DFT results

## RuCu2Al2 (Cm, no. 8)
HSE06 results
theoretical band gap Eg: 0.00 eV

## Cu2InBS4 (I-4, no. 82)
CAM-B3LYP results
theoretical band gap Eg: 5.27 eV

## In2NSb (P3m1, no. 156)
GAM results
theoretical band gap Eg: 0.00 eV

## Be3MgS2Se2 (R3m, no. 160)
WC results
theoretical band gap Eg: 1.90 eV

## Pt2PdB (Imma, no. 74)
r2SCAN+SOC results
theoretical band gap Eg: 0.00 eV

## CsIF (I4/mmm, no. 139), on the lattice of CsBrF
DD-r2SCANH results
theoretical band gap Eg: 4.67 eV

## Mg2HfTiO6 (R3, no. 146), +1.5% uniaxial strain along [0001]
PBEsol results
theoretical band gap Eg: 3.64 eV

## PtNO2F6 (Cmmm), at 6 GPa
HSE06+D3(BJ) results
remark: doubtful
theoretical band gap Eg: 1.34 eV

## ZnIn2PbCl6 (R3, no. 146)
LDA results
theoretical band gap Eg: 2.33 eV

## TiIn (P2_1/m, no. 11)
BLYP results
theoretical band gap Eg: 0.00 eV

## VCuN (P4/nmm, no. 129), at 12 GPa
PBEsol+DMFT results
theoretical band gap Eg: 0.00 eV

## LaIrH6 (R-3m, no. 166), -1.2% biaxial strain in the (11-20) plane
HSE06 results
theoretical band gap Eg: 3.45 eV